* (001)-oriented ISbTe2 surface in Pmma, 17.0 Å film: DFT (PBEsol) average DOS within approximately ±0.2 eV of the Fermi level 0.253 states/eV per atom
* MnP-type WP in Pnma, (001) surface, 6.3 Å film: DFT (PBEsol) average DOS within approximately ±0.2 eV of the Fermi level 0.834 states/eV per atom